DFT results

Task: estimate the DFT-PBEsol result for NbVSi (space group #129).
Answer: ρ × λ parallel to the c axis 13.15 10⁻¹⁶ Ω m²